Simulation summary

Q: What does DFT (PBEsol) give for Fe2PtGa3 in P4/mmm?
A: The density is 11.27 g/cm³, the mean distance to the nearest neighbour is 2.500 Å, the lattice constant a is 2.940 Å, the lattice constant c is 8.795 Å and the mean distance from the Fe site to its 8 nearest neighbours is 2.484 Å.

Q: What does DFT (PBEsol) give for CaZn₇O₁₂ in Im-3, No. 204 (ε_biax = +3% in the (001) plane)?
A: The density of states within about 0.4 eV of the Fermi level is 0.889 states/eV per atom, the energy relative to the unstrained cell is 9.360 meV/atom and the mean in-plane stress, positive in tension is 4.704 GPa.

Q: What does AM05 give for RhNiCu₃Al₅ in P4mm, No. 99 (ε_biax = +2% in the (100) plane)?
A: The density of states within about 0.2 eV of the Fermi level is 0.309 states/eV per atom.

Q: What does r²SCAN+rVV10 give for SnReS₄ in P2/m, No. 10?
A: The density is 5.909 g/cm³, the mean distance to the nearest neighbour is 2.417 Å, the lattice constant a is 5.550 Å, the lattice constant b is 3.388 Å, the lattice constant c is 6.482 Å and the β of the conventional cell is 92.84 °.